compound	space group	system	functional	remark	result
CdK2O7P2	C2/c, #15	-	r²SCAN	without LO-TO splitting	top zone-centre optical mode 1160 cm^-1
C3Mg2	C2/m, #12	at 300 K	r²SCAN	-	lattice thermal conductivity along the a axis within a single 100 nm grain 11 W/(m·K); lattice contribution to the thermal conductivity along b within one grain of size 100 nm 9.0 W/(m·K); κL ∥ c (within one 100 nm grain) 9.8 W/(m·K)
β-P2Zn	-	-	HSE06+SOC	-	undoped electrical conductivity over relaxation time along the best-conducting direction at 900 K 0.0033 ×10¹⁸ per Ω m s; undoped conductivity-to-relaxation-time ratio in the second most conductive principal direction at 900 K 0.00034 ×10¹⁸ per Ω m s; undoped σ/τ along the least conducting axis at 900 K 0.00017 ×10¹⁸ per Ω m s
FSb3Sr5	I4/mcm, #140	at 300 K	r2SCAN+rVV10	-	lattice thermal conductivity along the a axis within a single 100 nm grain 0.81 W/(m·K); lattice contribution to the thermal conductivity along b within one grain of size 100 nm 0.81 W/(m·K); κL ∥ c (within one 100 nm grain) 0.79 W/(m·K)
Hf3In3Rh2	P-62m, #189	-	PBEsol+SOC	-	(1/ρ)(dρ/dT) at 300 K 0.35 % per K; 77 K resistivity 5.9 uOhm cm; lowest 8 nm nanowire resistivity among the three axes at 300 K 22 uOhm cm; current-weighted average electron MFP ⟨ℓ⟩ at 300 K 6.8 nm; transport relaxation time τtr (Drude model, 300 K) 13 fs; electronic contribution to the thermal conductivity at 300 K (Wiedemann–Franz law) 24 W/(m·K)
BiRhZr	F-43m, #216	-	HSE06+SOC	-	thermopower S (undoped, T = 600 K) 326 uV/K; thermopower S (undoped, T = 900 K) 153 uV/K
HfCuSn	P63mc	-	r²SCAN	-	per-axis rms displacement of Hf atoms from equilibrium at 0 K 0.031 angstrom; per-axis rms displacement of Cu atoms from equilibrium at 0 K 0.047 angstrom; per-axis rms displacement of Sn atoms from equilibrium at 0 K 0.034 angstrom
AlCOSc	P63mc, #186	-	r²SCAN	-	fixed-lattice dE_CBM/dT at 300 K -0.08 meV/K; fixed-lattice zero-point renormalisation of the conduction band edge -100 meV; fixed-lattice ΔE_CBM(300 K) -109 meV
AuNb2Sn	I4/mmm, #139	-	PBEsol+SOC	-	highest phonon energy ħω_max 29 meV
AsNiO3	P1, #1	-	r2SCAN+U	-	net magnetization 0.00 Bohr magnetons per atom
AgGaMg2Se4	I-42m, #121	-	r2SCAN+rVV10	-	rms thermal displacement of Ag atoms parallel to c at 298 K 0.187 angstrom; Ag RMS displacement ⊥ c at 298 K 0.164 angstrom; rms thermal displacement of Mg atoms parallel to c at 298 K 0.131 angstrom; Mg RMS displacement ⊥ c at 298 K 0.127 angstrom; rms thermal displacement of Ga atoms parallel to c at 298 K 0.110 angstrom; Ga RMS displacement ⊥ c at 298 K 0.113 angstrom
BiInSe2	R3m, #160	at 300 K	r2SCAN+rVV10	-	median free path of the heat carriers 12 nm; median heat-carrier speed 1.3 km s⁻¹; median phonon lifetime (heat-carrying modes) 9.4 ps